* GaAlNP (Pmc21), (110) surface, 15.2 Å film: HISS calculated E$_{g}$ (direct) 2.283 eV
* triclinic MnFeAu$_{4}$Ag$_{12}$ (P-1, No. 2): GGA-PBEsol average distance between Fe and its 12 nearest neighbours 2.819 Å
* tetragonal Cs$_{4}$RbCuO$_{2}$Se (P4/mmm, No. 123), Ba substitutional on Rb (Ba$_{\mathrm{Rb}}$), 1 in every 4 substituted: r2SCAN+D3(BJ)-ATM calculated widest gap in the density of states around E$_{F}$ 0.824 eV, calculated gap between the highest occupied and lowest unoccupied levels 0.000 eV
* rhombohedral magnesium telluride (R-3m, No. 166), nanosheet, 1 layer thick: rVV10 cleaving energy 0.26 J/m2
* monoclinic Cu$_{2}$HgSiS$_{3}$Se (Cm, No. 8): GGA-PBEsol lowest ω$_{opt}$(Γ) (< 0 if imaginary) 38.92 1/cm
* SrH2PbO2Br2 (Cm), (010) surface, 8.1 Å film: r²SCAN calculated electronic band gap 3.80 eV
* orthorhombic indium(II) sulfide: HISS (remark: doubtful: it relaxed to a cell whose proportions differ from the given one's by over 8%) calculated widest gap in the density of states around E$_{F}$ 3.093 eV, calculated gap between the highest occupied and lowest unoccupied levels 3.093 eV [measured: band gap = 2.07 eV (orthorhombic, 4.2 K)]
* tetragonal CaLaPd$_{5}$As$_{2}$ (P4/mmm, No. 123): GGA-PBEsol D(E) averaged from about 0.4 eV below to about 0.4 eV above E$_{F}$ 0.326 states/eV per atom
* orthorhombic AuAl (Pnma, No. 62): GGA-PBEsol D(E) averaged from about 0.2 eV below to about 0.2 eV above E$_{F}$ 0.236 states/eV per atom
* orthorhombic Ba$_{5}$Pd$_{2}$Sn (Fmmm, No. 69), neutral interstitial H atom (H$_{\mathrm{i}}$), 32-atom simulation cell, with respect to the elemental phases: GGA-PBEsol (remark: doubtful) E$_{f}$ -0.72 eV
* tetragonal Ti$_{4}$NbGe$_{3}$ (I4/mcm, No. 140), (101) surface plane, slab thickness = 11.3 Å: GGA-PBEsol WF 3.87 eV
* tetragonal Ti$_{2}$Ag (I4/mmm, No. 139), Sn substitutional on Ti (Sn$_{\mathrm{Ti}}$), 1 in every 18 substituted: r²SCAN lattice constant a 2.936 Å, cell parameter along the c axis 11.99 Å, ⟨d$_{NN}$⟩ (dopant site, 12-fold coordination) 2.917 Å, lattice volume change on a per-atom basis 0.844 %